formula  symmetry  system  method  remark  ΔE_sub [eV]
NiLaP  P63/mmc, No. 194  palladium-for-nickel substitution (Pd_Ni), 1 of 12 replaced  optB88-vdW  doubtful: it includes the strain energy of another functional's geometry  -0.45
ZrS3  P21/m, No. 11  zinc-for-zirconium substitution (Zn_Zr), 1 of 8 replaced  optPBE-vdW  -  5.52
Al2GaCu3Se6  C2, No. 5  cobalt-for-aluminum substitution (Co_Al) (site 1 of 3), 1 of 8 replaced  PET-OMat-S (machine-learned potential)  -  1.81
AlGa3Se4  P3m1, No. 156  arsenic-for-selenium substitution (As_Se) (site 5 of 8), 1 of 24 replaced  rVV10  -  1.29
A15 Mo3Pt  Pm-3n  As substituting for Pt, 1 in 8  HSE06 hybrid DFT  -  -0.39
Pt2CuAl  I4/mmm  Ga substituting for Al, 1 in 8  HSE06 hybrid DFT  -  0.87
ZnAg3Sr2  Fmmm, No. 69  gallium-for-zinc substitution (Ga_Zn), 1 of 6 replaced  r2SCAN+SOC  doubtful: it includes the strain energy of another functional's geometry  -0.23
Ga2Ag3Sc2  C2/m, No. 12  silicon-for-gallium substitution (Si_Ga), 1 of 8 replaced  HSE06 hybrid DFT  -  -0.01
Al9Co2Sr  P6/mmm, No. 191  gold-for-cobalt substitution (Au_Co), 1 of 4 replaced  r2SCAN meta-GGA  -  1.65
SrSi2-type BaSi2  -  rubidium-for-barium substitution (Rb_Ba), 1 of 8 replaced  AM05  doubtful: it includes the strain energy of another functional's geometry  1.45
AlCr2C MAX phase  -  rhenium-for-aluminum substitution (Re_Al), 1 of 8 replaced  HSE06 hybrid DFT  doubtful: it includes the strain energy of another functional's geometry  -2.52
SnPb3Se3Te  Amm2, No. 38  sodium-for-lead substitution (Na_Pb) (next to 4 Se and 2 Te), 1 of 12 replaced  MACE-MPA-0 (machine-learned potential)  -  -0.91
Ag2Bi2O2SSe  P4mm  Te substituting for Se, 1 in 4  rVV10  -  0.40
Y4ZrSi3  P-31m  Nb substituting for Zr, 1 in 4  DFT (PBEsol)  -  0.48
SnCu2Te3  Cm, No. 8  selenium-for-tellurium substitution (Se_Te) (next to 3 Cu and 1 Sn), 1 of 15 replaced  HSE06 hybrid DFT  -  -0.22
Sn2Zn3MgO8  C2/m, No. 12  fluorine-for-oxygen substitution (F_O) (next to 1 Mg, 2 Sn and 1 Zn), 1 of 16 replaced  SevenNet-0+D3(BJ) (machine-learned potential)  -  0.37
SnSbAs2  R3m, No. 160  lead-for-antimony substitution (Pb_Sb), 1 of 7 replaced  r2SCAN+rVV10+SOC  doubtful: it includes the strain energy of another functional's geometry  -0.09
Sc5Ge3  P63/mcm, No. 193  antimony-for-scandium substitution (Sb_Sc) (8-fold site), 1 of 20 replaced  HSE06 hybrid DFT  -  2.51
Al4InAg3La2  P-4m2, No. 115  zinc-for-silver substitution (Zn_Ag) (5-fold site), 1 of 12 replaced  HSE06 hybrid DFT  -  -0.25
AlScO3 perovskite  -  hafnium-for-aluminum substitution (Hf_Al), 1 of 8 replaced  DFT (PBEsol)  -  1.89
Rh5Mo3  Amm2, No. 38  tantalum-for-molybdenum substitution (Ta_Mo) (site 3 of 3), 1 of 12 replaced  r2SCAN+rVV10  -  -0.87
HgSe  P42/mnm, No. 136  silver-for-mercury substitution (Ag_Hg), 1 of 16 replaced  DFT (PBEsol)  -  0.84
CdZnSi2P4  I-4  Hg substituting for Cd, 1 in 5  AM05  doubtful: it includes the strain energy of another functional's geometry  0.37
SnCu2  P4/nmm, No. 129  germanium-for-tin substitution (Ge_Sn), 1 of 8 replaced  PET-OMat-S (machine-learned potential)  -  0.31